Computed values

We ran HSE06 (relaxed in HSE06) on chlorine substituting for oxygen in amorphous InGaZnO$_4$ (mean of the values at the individual sites) (remark: a learned potential made the glass; not checked against measurements; some of its traps are shallow in r2SCAN, and may ionise in a larger cell) and found that its transition level below conduction band (+1/-1) is -0.63 eV.